Simulation summary

compound; symmetry; system; functional; remark; result
Ru; Fm-3m, #225; Sn solute atom at an Ru lattice site, coherent TB on (111),; DFT-r2SCAN; "this method missed its lab check; the reference site may not be converged"; change in the fault energy per 1% of sites (estimated for a dilute random solution) 18.8 mJ/m²
vapor-phase MoO2Cl2(AsH3) splitting into neutral MoO2Cl2 and AsH3 fragments; -; -; PBE0-D3(BJ)//ωB97X-D3(BJ); not checked against measurements; bond dissociation energy at 0 K 0.10 eV
aqueous conversion of [Zr(C2H4NO2)(OH)3(H2O)] (distorted octahedral, singlet, ligand bound by 1 amine N and 1 carboxyl O) to [Zr(C2H5NO2)(OH)4(H2O)] (octahedral, singlet, ligand bound by 1 carboxyl O, protonated at amine N); -; "balanced by liquid water; ligand, in any protonation state: glycinate"; LC-ωPBE-D3(BJ)/SMD//B3LYP-D4 with no outer waters; not checked against measurements; standard Gibbs energy change at 25 °C 23.7 kJ/mol
gaseous FeH2⁻; -; quartet, anion of: iron dihydride; ωB97X-D3(BJ); -; zero-point energy 0.239 eV
gas-phase reaction Ga(NEtMe) → Ga + NEtMe; -; -; ωB97M-V//PBE0-D3(BJ); not checked against measurements; "bond dissociation enthalpy at 298 K 298.2 kJ/mol; Gibbs energy of reaction at 298 K and 1 bar 258 kJ/mol; Gibbs energy of reaction at 500 K and 1 bar 231 kJ/mol; Gibbs energy of reaction at 700 K and 1 bar 204 kJ/mol"
Cu (111), bare; -; "tetrakis(tert-butoxo)hafnium adsorbed on a full inhibitor layer of butylphosphonic acid (bound by BuPO3H2 → PC4H10O3* + ½ H2; 5.4 per nm²), 1.48 nm² cell"; transition-state theory on optB88-vdW//r2SCAN+rVV10; "not checked against measurements; with estimated vibrations"; log10 of the rate constant of molecular desorption in s⁻¹ (150 °C) 11.2
aqueous-phase reaction of OH⁻ and N(CH3)4⁺ with the silicon cluster model SiH2(SiH3)-SiH3 that breaks the Si–Si bond; -; 3 further explicit waters, etchant at 1 mol/L, its parts already together, associative path; PBE0-D3(BJ)/SMD//B3LYP-D4; this method missed its lab check; "Gibbs energy barrier at 25 °C (largest rise from the reactants or any minimum reached first) 59.7 kJ/mol; log10 of the Eyring rate per bond in s⁻¹ (25 °C, 1 mol/L of preassociated etchant) 2.3"
Si; -; Cu substitutional, charge +1, spin 1, about C3v symmetry, nucleus: Si with 4 Si at 2.35 to 2.36 Å, 5.94 Å from the atom with the most spin, mean of 6 alike; r2SCAN on HSE06 geometries; the ground state is unsure; net spin on the atom (in its Voronoi cell) 0.031 electrons
gas-phase reaction MoCpMe(CO)3 + SiH4 → MoCpH(CO)3 + SiH3Me; -; -; PBE0-D3(BJ); -; "magnitude of the transition state's imaginary frequency 157 cm-1; Si-H distance in the transition state (breaking bond) 1.952 Å; Mo-C distance in the transition state (breaking bond) 2.361 Å; Mo-H distance in the transition state (forming bond) 1.725 Å; C-Si distance in the transition state (forming bond) 2.032 Å"
cleavage of the Ga–P bond by aqueous OH⁻ in the Ga(OH)2(H2O)-PH2 cluster model of GaP; -; 3 further explicit waters, etchant at 1 mol/L, hydrolysis; r2SCAN-D4/SMD//B3LYP-D4; "this method missed its lab check; the change with temperature is unreliable; the metal has fewer neighbors than in many solids, so may react far more easily than its film; the metal may hold too few waters; ωB97M-V's barriers on metals are below measured ones"; log10 of the Eyring rate per bond in s⁻¹ (80 °C, 1 mol/L of etchant) 0.0
m-ZrO2; -; interstitial F atom, net spin 1 μB at charge 0 and 0 μB at charge -1, in a metastable form at charge -1; DFT-HSE06; -; "transition level above valence band (0/-1) 1.75 eV; transition level below conduction band (0/-1) 3.54 eV"
gas-phase reaction AlMe2(OiPr) → AlHMe2 + Me2CO; -; -; ωB97M-V//PBE0-D3(BJ); "not checked against measurements; the saddle lies below the separated products"; "activation enthalpy at 298 K (one step) 133.3 kJ/mol; Gibbs energy of activation at 298 K and 1 bar (one step) 137 kJ/mol; Gibbs energy of activation at 500 K and 1 bar (one step) 137 kJ/mol; Gibbs energy of activation at 700 K and 1 bar (one step) 137 kJ/mol"
cleavage of the Hf–O bond by aqueous H2PO4⁻ in the Hf(OH)3-OHf(OH)3 cluster model of HfO2; -; 3 further explicit waters, etchant at 1 mol/L, a path on which the metal first binds the new group; ωB97M-V/SMD//B3LYP-D4; "this method missed its lab check; in ωB97M-V/SMD it lies below a neighboring minimum, so is no barrier from that side; includes the metal's uptake of water; the metal may hold too few waters; forms with a further bridge, which can be much lower, were left out"; "Gibbs energy of the first transition state relative to the separated reactants (Hf-O forms, 25 °C) -68.1 kJ/mol; Gibbs energy of the second transition state relative to the separated reactants (H transfer, 25 °C) -80.8 kJ/mol"
C_i near the SiO2/4H-SiC interface, polar (0001) and (000-1) faces; -; 1.0 Å into the amorphous SiO2 from interface 1, the Si face, (0001), of 4H-SiC against SiO2, bonded to 1 H + 1 O + 1 Si at charge +2, bonded to 1 O + 3 Si at charge -2; DFT-HSE06; "one site in one model; one charge is only metastable; includes a wider rearrangement of the stack; this method missed its lab check"; "transition level above valence band of 4H-SiC (-1/-2) 3.78 eV; transition level below conduction band of 4H-SiC (-1/-2) -0.64 eV; transition level above valence band of amorphous SiO2 (-1/-2) 6.00 eV; transition level below conduction band of amorphous SiO2 (-1/-2) 1.47 eV"
adsorbed NH3 + adsorbed Cl → adsorbed NH2 + adsorbed HCl on Si-terminated NiSi2(111); -; -; rev-vdW-DF2; not checked against measurements; reaction energy (each species adsorbed separately) 1.11 eV
tetragonal PbTiO3; P4mm; F on O's site, on the 1b site with 1 Ti neighbours at a mean 1.76 Å; DD-RSH-CAM; this method missed its lab check on levels; emission width at 300 K (hole capture at charge 0) 0.76 eV
MoO2Br2 + CH3 → MoO2Br + CH3Br (abstraction, gas phase); -; -; PW6B95-D3(BJ)//ωB97X-D3(BJ); the same calculation in ωB97M-V missed its lab check on transition metals' reaction enthalpies; reaction enthalpy at 298 K 52.9 kJ/mol
NiCl2(10-14); -; reaction NiI* + Cl* + HI(g) → NiI2* + HCl(g) at a top Ni atom (originally bonded to 5 Cl), 1.44 nm² cell; rev-vdW-DF2//r2SCAN+rVV10; not checked against measurements; reaction energy of the ligand's uptake -0.24 eV
a-In–Ga–Zn–O with cation ratio In:Ga:Zn = 4:2:3; -; "In atom (bonded to 5 O; to 6 O without the defect; 2.77 Å from the defect) at an O vacancy holding two H (charge +2; as one H on metal and a hydroxyl; the missing O was bonded to 3 In and 1 Zn; nearest metals In at 2.0 Å, Zn at 2.1 Å, In at 2.3 Å, In at 2.7 Å and Ga at 3.1 Å)"; HSE06 on r2SCAN geometries; "such values missed their lab check, which had only other elements; a learned potential made the glass"; quadrupole coupling C_Q of ¹¹⁵In 228 MHz
gaseous Bi(OH)2; -; name: dihydroxobismuth; binary-encounter-Bethe (BEB) theory on Hartree-Fock orbitals with an ωB97M-V threshold; not checked against measurements; "total electron-impact ionization cross section at 8 eV 0.0119 Å²; total electron-impact ionization cross section at 10 eV 0.352 Å²; total electron-impact ionization cross section at 12 eV 0.669 Å²; total electron-impact ionization cross section at 15 eV 1.48 Å²; total electron-impact ionization cross section at 20 eV 3.07 Å²; total electron-impact ionization cross section at 30 eV 5.39 Å²"
amorphous indium gallium oxide with an atomic In:Ga ratio of 2:1; -; "O atom (bonded to 3 In and 1 Ga; 2.71 Å from the defect) at interstitial H (charge -1; as H on metal; nearest metals In at 1.9 Å, In at 2.0 Å, In at 2.4 Å, Ga at 2.7 Å and Ga at 3.2 Å)"; DFT-r2SCAN; "such values missed their lab check; a learned potential made the glass; usually not the lowest form at this charge"; "quadrupole coupling C_Q of ¹⁷O -3.28 MHz; field-gradient asymmetry η 0.28"
a-SiC:H with 42 at.% H (modeled as Si40C44H60); -; reaction Si-H + H2O → Si-OH + H2 of one molecule with one Si-H bond, at one 1.49 Å bond picked for a low product, with the attacked Si bonded to 1 H and 3 C, and the leaving H to 1 Si; rev-vdW-DF2 on r2SCAN+rVV10 geometries; "barely checked against measurements; the glass is a bond-switching model; probably about 0.2 eV too low, to judge by coupled cluster on molecules"; "transition-state energy (relative to the free gas and the empty glass) 1.52 eV; activation barrier (from the molecule's lowest state beside the bond) 1.87 eV"
bare TiC(100) versus amorphous HfO2 with 6.7 OH per nm²; -; "initial uptake of MoO2Cl2 after the inhibitor (dimethylamino)trimethylsilane (100 Pa; a full layer wherever it stays), precursor at 10 Pa"; transition-state theory on r2SCAN+rVV10 (no better than guessing on published processes); "this method missed its lab check on sticking probabilities; first steps on ideal surfaces, not a film's selectivity; one patch of a glass that a learned potential made; this approach missed its lab check on selectivity"; log10 of the uptake rate on TiC(100) over that on HfO2 (250 °C) 2.0
CH2CHC(ads) → CHCHC(ads) + H(ads) on Al-terminated RuAl(100); -; -; r2SCAN+rVV10//rev-vdW-DF2; the same calculation in rev-vdW-DF2 missed its lab check; activation barrier from the adsorbed reactant 1.24 eV